Calculated properties

formula; system; functional; remark; coverage-induced change in adsorption energy from the clean surface (positive if weaker) [eV]
AlCl3 adsorbed on Al/Ni-terminated NiAl(110) precovered with 3.0 Me-amd per nm²; 1.64 nm² cell, Me-amd: N,N'-dimethylacetamidinate; rev-vdW-DF2; "this method missed its lab check on clean surfaces; the clean surface's cell may differ in width"; 0.80